Compound	Case	Theory	Remark	Ec (intrinsic, max. path slope, forward) [MV/cm]	Homogeneous-switching coercive field from the path's steepest slope, backward [MV/cm]
polar orthorhombic (Pca21) HfO2 with Ce on 18.8% of the cation sites	stress-free, one quasi-random Hf26Ce6O64 cell, uniform polarization reversal with oxygen crossing the cation planes, through Pbcm	DFT (PBEsol)	the same calculation in r2SCAN+rVV10 missed its lab check; real films switch at far lower fields	16.0	15.3
(Li, Zr)-codoped w-GaN with Li on 2.08% and Zr on 4.17% of cation sites	no applied stress, one quasirandom Ga₄₅Zr₂LiN₄₈ supercell, single-domain homogeneous reversal by way of the h-BN-type structure	r2SCAN+rVV10	this method missed its lab check; real films switch at far lower fields	34.7	34.5
ZrO₂:Ge (Pca2₁, Ge on 6.25% of cation sites)	(111)-oriented film at -2% epitaxial strain, biaxial, one Zr₃₀Ge₂O₆₄ special quasirandom structure, uniform switching through the t-phase	DFT (PBEsol)	the same calculation in r2SCAN+rVV10 missed its lab check; real films switch at far lower fields	9.7	10.6
hexagonal wurtzite Ga₀.₇₅Sc₀.₂₅N with compensating cation and N vacancies at sublattice site fractions of 4.17% and 4.17% respectively	no applied stress, one quasirandom Ga₃₄Sc₁₂N₄₆ supercell, single-domain homogeneous reversal by way of the h-BN-type structure	DFT (LDA)	the same calculation in r2SCAN+rVV10 missed its lab check; includes an atom's hop to another site; real films switch at far lower fields	30.1	30.1
HfO₂:Ti (Pca2₁, Ti on 6.25% of cation sites)	(111)-oriented film at -1% epitaxial strain, biaxial, one Hf₃₀Ti₂O₆₄ special quasirandom structure, uniform switching through the t-phase	DFT (PBEsol)	the same calculation in r2SCAN+rVV10 missed its lab check; the tetragonal structure is distorted; real films switch at far lower fields	15.2	14.6
Mg-substituted polar orthorhombic ZrO₂ with Mg on 3.12% of cation sites and 1.56% of the O sites vacant to compensate it	uniform switching with polar-spacer interchange, (111) film, ε_biax = -2%, one quasirandom Zr₃₁MgO₆₃ cell	DFT (PBEsol)	the same calculation in r2SCAN+rVV10 missed its lab check; real films switch at far lower fields	7.2	4.9
polar orthorhombic Hf₀.₅Zr₀.₅O₂ whose cation sites are 6.25% Al and 3.12% Ge, with 1.56% of the O sites vacant to compensate	σ = 0, one Zr₁₅Hf₁₄Al₂GeO₆₃ SQS supercell, coherent polarization reversal with polar/spacer layer exchange	r2SCAN+rVV10	this method missed its lab check; real films switch at far lower fields	6.5	4.2
(Ca, Si)-codoped w-AlN with Ca on 8.33% and Si on 8.33% of cation sites	film orientation (0001), biaxial strain 0%, one Al₄₀Ca₄Si₄N₄₈ SQS, switching path: uniform, via layered hexagonal	DFT (LDA)	the same calculation in r2SCAN+rVV10 missed its lab check; real films switch at far lower fields	39.0	39.4
Ca-substituted polar orthorhombic HfO₂ with Ca on 3.12% of cation sites and 1.56% of the O sites vacant to compensate it	(111)-oriented film at -2% epitaxial strain, biaxial, one Hf₃₁CaO₆₃ special quasirandom structure, uniform switching through the t-phase	DFT (LDA)	the same calculation in r2SCAN+rVV10 missed its lab check; the tetragonal structure is no minimum here, so the path may pass by others; real films switch at far lower fields	13.2	10.3
Sc-doped wurtzite GaN with Sc on 16.7% of cation sites	film orientation (0001), biaxial strain +3%, one Ga₄₀Sc₈N₄₈ SQS, switching path: uniform, via layered hexagonal	DFT (LDA)	the same calculation in r2SCAN+rVV10 missed its lab check; real films switch at far lower fields	24.5	24.5
ZrO₂:Ce (Pca2₁, Ce on 18.8% of cation sites)	σ = 0, one Zr₂₆Ce₆O₆₄ SQS supercell, coherent polarization reversal with polar/spacer layer exchange	DFT (r2SCAN)	the same calculation in r2SCAN+rVV10 missed its lab check; real films switch at far lower fields	4.1	4.6
polar o-phase of HfO₂ (Pca2₁)	-1% biaxially strained (101) film, homogeneous polarization reversal by polar/spacer layer interchange	DFT (LDA)	the same calculation in r2SCAN+rVV10 missed its lab check; real films switch at far lower fields	17.2	17.1